Simulation summary

Crystal; Space group; Method; Calculated bandgap [eV]
Pt7Cu; Fm-3m; vdW-DF2; 0.00
NbTiN2; P-6m2; DFT (PBEsol); 0.00